Task: estimate the r2SCAN+rVV10 result for rhombohedral ThLa2RbSb2Te2 (#166).
Answer: magnetic moment 0.0 μ_B/atom